zinc gallium aluminum selenide ZnGaAlSe4 (I-4) by r²SCAN (remark: signs depend on the cell's orientation) -> SHG tensor component d14 21.7 pm/V, SHG tensor component d31 0.99 pm/V
Ag2SrSiSe4 (I222) by r²SCAN (remark: signs depend on the cell's orientation) -> SHG tensor component d14 -3.72 pm/V